Calculated properties

At the DFT (PBEsol) level, Nb4Zn3Al6Si3 (Pmm2) (on the lattice of Nb4Zn3Ga6Si3) shows a density of electronic states g(E) within roughly 0.4 eV on either side of the Fermi level of 0.275 states/eV per atom.

According to PET-OMat-S (machine-learned potential), PdInSn2 (P-3m1) (-2.4% biaxial strain in the (10-10) plane) has a strain energy per atom of 5.855 meV/atom and a ⟨σ_∥⟩ (tension positive) of -1.557 GPa.